| Crystal | Symmetry | Case | Functional | Remark | N↑ − N↓ in the atom's Voronoi cell [electrons] |
|---|---|---|---|---|---|
| polar orthorhombic HfO2 | Pca21 | pair made of a F substitutional on O and the H interstitial (F(O)–H(i)), charge -1, spin 1/2, on the O site with 3 Hf at a mean 2.10 Å, about C1 symmetry, nucleus: Hf with 7 O at 2.03 to 2.26 Å, 5.88 Å from the atom with the most spin | DD-PBE0 on HSE06 geometries | this charge is never the stable one; the electron may be partly the host's own | 0.009 |
| diamond cubic Si | - | pair made of a substitutional C impurity and a substitutional In impurity (CSi–InSi), charge 0, spin 1/2, about Cs symmetry, nucleus: Si with 4 Si at 2.34 to 2.36 Å, 2.34 Å from the atom with the most spin, mean of 2 alike | DD-PBE0 on HSE06 geometries | the cell is far too small for this state | 0.024 |
| 4H-SiC | P63mc | S substitutional on C (SC), 4H polytype, charge +1, spin 1/2, on the hexagonal site of C, about Cs symmetry, nucleus: Si with 4 C at 1.88 to 1.89 Å, 2.71 Å from the atom with the most spin, mean of 2 alike | PBEsol on HSE06 geometries | - | 0.044 |
| beta-Si3N4 | - | Rh interstitial (Rh(i)), charge -2, spin 1/2, about C3h symmetry, nucleus: Si with 4 N at 1.77 to 1.85 Å and 1 Rh at 2.47 Å, 2.47 Å from the atom with the most spin, mean of 3 alike | DD-PBE0 on HSE06 geometries | this charge is never the stable one | 0.062 |